crystal	space group	theory	V/N [Å^3/atom]
monoclinic Mg2VBr6	C2/m, monoclinic	r2SCAN+U+rVV10	26.3